Pb₂CuS₃ (Immm) by DFT-HSE06 -> calculated band gap 0.0 eV
CsPbBr3 (I4/mcm) by GLLB-SC -> calculated band gap 3.3 eV
aluminum phosphate (AlPO₄) (Cmmm) by mBJ -> calculated band gap 5.0 eV; vs measured: AlPO4 (phase not stated): optical gap = 8.1 eV
ordered Cd₀.₄Hg₀.₆Te (R3m), (0001) plane strained biaxially by -3%, remaining dimensions unchanged by DFT-r2SCAN (remark: doubtful: the gap is so narrow that the bands may be crossed or inverted) -> calculated band gap 0.1 eV